TiN(111), with a full layer of O in the places of the next N, and H on one O in three, carrying the product of O-H* + Mo(NMe2)4 → O-Mo(NMe2)3* + HNMe2, reaction Mo(NMe2)3* + H2 → MoH(NMe2)2* + HNMe2, in-plane cell area 0.93 nm² | RPBE//r2SCAN+rVV10 (remark: not checked against measurements; the gaseous product is hardly bound there; the precursor's own reaction is doubtful) | reaction energy before product desorption, relative to the separated reactants: 0.80 eV
uncovered cubic TaN(100) in a distorted form, reaction Ru(C6H6)(chd) → C12H13Ru* + H* (by C-H scission, on the surface's metal atoms; Ru(C6H6)(chd) = (benzene)(1,3-cyclohexadiene)ruthenium), in-plane cell area 1.54 nm² | RPBE//r2SCAN+rVV10 (remark: not checked against measurements; a structure isn't fully relaxed; its electronic state is in doubt; the ideal slab's distortion is peculiar to this cell) | reaction energy before product desorption, relative to the separated reactants: 0.45 eV
W(110) (clean surface), reaction [C4H9S]* + AlMe3 → Me* + [C4H9S]AlMe2 (AlMe3 = trimethylaluminium) at a full inhibitor layer of butanethiol (bound by BuSH → C4H9S* + ½ H2; 6.1 per nm²), in-plane cell area 1.48 nm² | optB88-vdW//r2SCAN+rVV10 (remark: not checked against measurements) | reaction energy before product desorption, relative to the separated reactants: 2.26 eV
4H-SiC(0001) with 1 ML of OH (one atop each surface Si), reaction O-H* + HfCp(NMe2)3 → O-Hf(NMe2)3* + CpH (HfCp(NMe2)3 = (cyclopentadienyl)tris(dimethylamido)hafnium), in-plane cell area 0.98 nm² | rev-vdW-DF2//r2SCAN+rVV10 (remark: not checked against measurements; on the hexagonally stacked one of this polytype's two terraces; other bonds change too; the gaseous product is hardly bound there) | reaction energy before product desorption, relative to the separated reactants: -0.37 eV
wurtzite CoO(0001) with 5.7 bridging OH per nm² (a model of native cobalt oxide), reaction C3H9Si* + H2O → C3H10OSi + H* at a full inhibitor layer of (dimethylamino)trimethylsilane (bound by SiMe3(NMe2) + H* → SiC3H9* + C2H7N; 2.8 per nm²), in-plane cell area 1.40 nm² | optB88-vdW//r2SCAN+rVV10 (remark: r2SCAN+rVV10 missed its lab check on layers' densities and losses; this method nearly closes the oxide's gap) | reaction energy before product desorption, relative to the separated reactants: -0.14 eV | reaction energy from the separated reactants to the separated products: 0.79 eV | product desorption energy: 0.93 eV
a-HfO2 (6.7 OH/nm²), reaction [C4H9S]* + HfCp(OMe)3 → OMe* + [C4H9S]Hf(C5H5)(OMe)2 (HfCp(OMe)3 = (cyclopentadienyl)trimethoxohafnium) at a full inhibitor layer of butanethiol (bound by BuSH + OH* → C4H9S* + H2O; 3.3 per nm²), in-plane cell area 1.19 nm² | rev-vdW-DF2//r2SCAN+rVV10 (remark: not checked against measurements; in the adsorbed product the ligand only bridges to the surface; one patch of a glass that a learned potential made) | reaction energy before product desorption, relative to the separated reactants: -0.22 eV
Si(100)-(2×1), with one OH and one H on each dimer, and every OH on the same side of the row, reaction O-H* + HfCp(NMe2)3 → O-Hf(C5H5)(NMe2)2* + HNMe2 (HfCp(NMe2)3 = (cyclopentadienyl)tris(dimethylamido)hafnium), 1.18 nm² cell | r2SCAN+rVV10 (remark: not checked against measurements) | reaction energy before product desorption, relative to the separated reactants: -1.85 eV | reaction energy from the separated reactants to the separated products: -1.31 eV | energy of the separated products relative to the separated reactants, with surface annealing: -1.58 eV | product desorption energy: 0.53 eV
amorphous Ta2O5 with 4.7 OH per nm², carrying the product of O-H* + Mo(C6H6)2 → O-Mo(C6H6)(C6H6·H)*, reaction Mo(C6H6)(C6H6·H)* + H2 → Mo(C6H6·H)(H2)* + C6H6 (with the co-reactant's H-H bond parted), 1.27 nm² cell | r2SCAN+rVV10 (remark: not checked against measurements; one patch of a glass that a learned potential made; the slab has a lower form) | reaction energy from the separated reactants to the separated products: 1.09 eV
amorphous Si3N4 with 4.3 NH2 and 4.3 NH per nm², reaction N-H* + HfCl4 → N-HfCl3* + HCl at a full inhibitor layer of (3-aminopropyl)triethoxysilane (bound by APTES → SiC9H22NO3* + H*; 1.7 per nm²), less one molecule per cell,, 1.16 nm² cell | HSE06-D3(BJ)//r2SCAN+rVV10 (remark: not checked against measurements; its edge-sharing tetrahedra may be unusually reactive; one patch of a glass that a learned potential made; the slab has a lower form) | reaction energy before product desorption, relative to the separated reactants: -1.96 eV
Cu(110) (clean surface), reaction MoCl5 → MoCl5* (between the inhibitors) at a full inhibitor layer of aniline (bound by aniline → C6H6N* + ½ H2; 3.7 per nm²), in-plane cell area 1.08 nm² | optB88-vdW//r2SCAN+rVV10 (remark: not checked against measurements) | reaction energy before product desorption, relative to the separated reactants: -1.20 eV
Si0.5Ge0.5(100), with OH on each dimer's Si and H on its Ge, on alternate sides of the row, reaction O-[C3H9Si]* + MoCl5 → O-MoCl4* + [C3H9Si]Cl at a full inhibitor layer of (dimethylamino)trimethylsilane (bound by SiMe3(NMe2) + H* → SiC3H9* + C2H7N; 3.3 per nm²), 1.22 nm² cell | HSE06-D3(BJ)//r2SCAN+rVV10 (remark: not checked against measurements; one random arrangement of the alloy) | reaction energy from the separated reactants to the separated products: -0.80 eV
clean (110)-oriented NiAl surface, reaction MoO2Cl2 → MoOCl2* + O* at a full inhibitor layer of butanethiol (bound by BuSH → C4H9S* + ½ H2; 6.5 per nm²), less one molecule per cell,, in-plane cell area 0.92 nm² | optB88-vdW//r2SCAN+rVV10 (remark: not checked against measurements; the inhibitors move aside, over an unknown barrier; the reference layer relaxed to a lower form) | reaction energy before product desorption, relative to the separated reactants: -2.45 eV